Simulation summary

In experiments on Bi2GeO5 (orthorhombic, Cmc21), the optical gap is 3.35 eV (powder, nanostructure, from absorption edge near 370 nm, nanosheet microflowers, UV-vis diffuse reflectance).
Q: What does HSE06 give for Bi2GeO5 [Cmc21]?
A: The calculated least direct gap is 3.86 eV.